Within GGA-PBE, a (010)-oriented surface of monoclinic Be3S4Se2Zn3 (space group Cm) (16.8-Å-thick slab) is found to have an E_vac − E_CBM of 3.3 eV.